Calculated properties

We ran PBEsol ΔSCF on r²SCAN+rVV10 geometries on a surface W atom (bonded to 10 W, and to As of the adsorbate; 0.1 Å above the adsorbate-free surface's top heavy atom) beside reacted AsH3 (split into As (on W) and 3 × H (on W)) on pristine W(110) (surface coverage 0.88 nm⁻²) (remark: its lab check passed, but had no case like this; other products may be lower) and found that its W 4f7/2 core-level binding energy relative to EF (calibrated against one experimental peak) is 31.26 eV and its W 4f7/2 CLS relative to the substrate component is -0.13 eV.